DFT results

| Crystal | Symmetry | Case | Method | Result | expt. |
|---|---|---|---|---|---|
| barium strontium arsenide (Ba₃SrAs) | R3̄m, No. 166 | La-for-Ba substitution (La_Ba), substitution level 1/21 | r2SCAN meta-GGA | lattice constant a 9.208 Å; c-axis length 11.25 Å; avg. dopant–NN distance (2 neighbors) 2.949 Å; relative change in volume per atom -1.305 % | - |
| scandium(III) selenide | Pnma, No. 62 | - | r2SCAN meta-GGA | lattice constant a 10.59 Å; cell length b 3.786 Å; c-axis length 10.63 Å; crystallographic density D_x 5.091 g cm⁻³; average nearest-neighbor distance ⟨d_NN⟩ 2.755 Å; mean separation ⟨d⟩ between selenium and its 4 closest neighbors 2.783 Å | Sc2Se3 (Sc2S3 type, orthorhombic, Fddd): density 4.55 g/cm³ (298 K) |